First-principles data

Task: estimate the DFT (r2SCAN) result for a nitrogen-on-oxygen substitution in WO3 (P21/c) (on the 4e site with 2 W neighbours at a mean 1.97 Å).
Answer: Bader charge of the N atom in charge state +5 0.61 e and Bader charge of the N atom in charge state -1 -1.13 e

Q: What does r2SCAN+rVV10 give for nitrogen in an interstitial position in ordered Ga0.5Al0.5Sb (P-4m2) (an ordered alloy)?
A: The Bader charge of the N atom in charge state +1 is -2.07 e, the Bader charge of the N atom in charge state 0 is -2.07 e and the Bader charge of the N atom in charge state -1 is -2.07 e.